DFT results

Crystal	Space group	System	Theory	Minimum W–N interatomic distance in charge state +6 [Å]	Minimum W–N interatomic distance in charge state +5 [Å]	Minimum W–N interatomic distance in charge state +4 [Å]	Minimum W–N interatomic distance in charge state +3 [Å]	Minimum W–N interatomic distance in charge state +2 [Å]	Minimum W–N interatomic distance in charge state +1 [Å]
Al$_{7}$ScN$_{8}$	Cm, #8	$\mathrm{W_{i}}$ center, ordered phase of the alloy	HSE06	1.82	1.83	2.01	2.12	2.14	2.26